Computed values

HF + CF₃COOH (T = 250 °C, p = 2000 Pa) / B3LYP-D3(BJ) (remark: the pressure is the additive's, beside 1,000 Pa of HF) / helper's saddle energy on nitride -0.45 eV / helper's saddle energy on oxide 0.26 eV